DFT results

Q: What does hybrid DFT (HSE06) give for tetragonal Ti<sub>4</sub>RuAg in P4/mmm, no. 123?
A: The mean density of states in a window of roughly ±0.2 eV centred on E<sub>F</sub> is 0.402 states/eV per atom, the Voigt–Reuss–Hill shear modulus is 81.05 GPa, the E<sub>Hill</sub> is 204.2 GPa, the single-crystal elastic constant C11 is 300.9 GPa, the single-crystal elastic constant C12 is 61.97 GPa and the single-crystal elastic constant C13 is 95.29 GPa.

Task: estimate the PBEsol+SOC result for hexagonal TiNbAlC in P6<sub>3</sub>mc, no. 186.
Answer: mean density of states in a window of roughly ±0.2 eV centred on E<sub>F</sub> 0.344 states/eV per atom

Task: estimate the hybrid DFT (HSE06) result for rhombohedral Ti<sub>2</sub>CoAl<sub>3</sub> in R-3m, no. 166 (on the lattice of Ti2AgAl3) (remark: without LO-TO splitting).
Answer: highest phonon wavenumber at q = 0 (without LO–TO splitting) 472 cm⁻¹

Q: What does DFT (r2SCAN) give for tetragonal Ni<sub>5</sub>InTe in P4/mmm, no. 123?
A: The mean atomic volume is 14 A^3/atom.